DFT results

Calculations on monoclinic AlGaIn₂NP₃ in Cm with r2SCAN yield an average distance between each In atom and its closest neighbour of 2.386 angstrom.

With r2SCAN, we obtain for Ga$_2$In$_6$NAs$_7$ in P1, no. 1 an average distance between each In atom and its closest neighbour of 2.494 angstrom.

Calculations on In$_3$BNP$_3$ in Cm, no. 8 with r2SCAN yield an average distance between each In atom and its closest neighbour of 2.248 angstrom.

With r2SCAN, we obtain for Al$_2$GaIn$_3$N$_3$AsP$_2$ in P1, no. 1 an average distance between each In atom and its closest neighbour of 2.268 angstrom.